DFT results

SrAlSiN3 (P21) by PET-OMAD-S (machine-learned potential) -> cell volume per atom 12.2 Å^3/atom
tetragonal Ir5Pt3 (P4/mmm), at 5 GPa by DFT-HSE06 -> softest optical mode frequency at q = 0 (negative if unstable) 51.50 1/cm
monoclinic InGa2AsSb2 (Cm) by PET-MAD-S 1.6 (machine-learned potential) -> Debye temperature (elastic) 245.9 K
tetragonal Nb4Co3Ir (I4/mmm), -4.5% uniaxial strain along [110] by DFT-HSE06 -> softest optical mode frequency at q = 0 (negative if unstable) 17.12 1/cm